Computed values

Calculations on Fe on W's site beside an adatom of H in free-standing monolayer 2H-WSe2 with HSE06 (remark: the same atoms are lower as another defect; such sites, shapes and spins missed their lab check) yield a net Bader charge of Fe in the 0 charge state of 0.95 e, a nearest-neighbor H–Se distance in charge state 0 of 1.48 Å, an out-of-plane height of H above the monolayer's outer atomic plane in the 0 charge state of 1.17 Å, a net Bader charge of H in the 0 charge state of -0.07 e, a M$_{tot}$ (spin only, q = -1) of 4 μB and a nearest-neighbor Fe–Se distance in charge state -1 of 2.47 Å.

With r2SCAN+rVV10, we obtain for a top Fe atom (originally bonded to 5 Cl) carrying 1 acac (the surface has 1 Cl fewer) on (10-14)-oriented FeCl$_2$ surface (lateral cell area of 1.50 nm²) a net Bader charge on the Fe atom of 1.34 e, an overall QTAIM (Bader) charge of the ligands of -0.66 e, an outward relaxation of the Fe atom of 0.06 Å, a shortest Fe–surface bond length of 2.39 Å and a number of remaining Fe–surface bonds of 4.